First-principles data

1. LiLuTiO4 [Pnma]: r²SCAN with independent particles and HSE06's gap Abbe number 27.5
2. La<sub>2</sub>Ti<sub>2</sub>SiO<sub>9</sub> [C2/m]: r²SCAN with independent particles and HSE06's gap Abbe number 29.5, variation of the optical absorption onset with polarisation 0.17 eV, IPA optical dielectric constant 4.23, theoretical maximum solar cell efficiency for a film 500 nm thick 0.0 %, abs. coeff. (589 nm) 0.00 per μm
3. MoO<sub>2</sub>Cl<sub>2</sub> [Cmc2<sub>1</sub>]: r²SCAN with independent particles and HSE06's gap Abbe number 10.5, variation of the optical absorption onset with polarisation 0.25 eV, IPA optical dielectric constant 4.50, theoretical maximum solar cell efficiency for a film 500 nm thick 1.1 %, abs. coeff. (589 nm) 0.00 per μm
4. Ba<sub>4</sub>HfTi<sub>3</sub>O<sub>12</sub> [I4mm]: r²SCAN with independent particles and HSE06's gap Abbe number 23.9, variation of the optical absorption onset with polarisation 0.29 eV, IPA optical dielectric constant 4.75, theoretical maximum solar cell efficiency for a film 500 nm thick 0.0 %, abs. coeff. (589 nm) 0.00 per μm
5. Cd<sub>2</sub>TaNbO<sub>6</sub> [P3]: r²SCAN with independent particles and HSE06's gap Abbe number 9.8, variation of the optical absorption onset with polarisation 0.00 eV, IPA optical dielectric constant 4.36, theoretical maximum solar cell efficiency for a film 500 nm thick 2.5 %, abs. coeff. (589 nm) 0.00 per μm
6. Si<sub>3</sub>F<sub>10</sub> [P1]: r²SCAN with independent particles and HSE06's gap Abbe number 7.5, IPA optical dielectric constant 1.78, theoretical maximum solar cell efficiency for a film 500 nm thick 3.2 %, abs. coeff. (589 nm) 0.00 per μm
7. HfTi5O12 [Cmmm]: r²SCAN with independent particles and HSE06's gap Abbe number 18.0, variation of the optical absorption onset with polarisation 0.07 eV, IPA optical dielectric constant 5.59, theoretical maximum solar cell efficiency for a film 500 nm thick 0.1 %, abs. coeff. (589 nm) 0.00 per μm
8. Si13F42 [Pm]: r²SCAN with independent particles and HSE06's gap Abbe number 8.8, variation of the optical absorption onset with polarisation 4.52 eV, IPA optical dielectric constant 1.79, theoretical maximum solar cell efficiency for a film 500 nm thick 3.2 %, abs. coeff. (589 nm) 0.00 per μm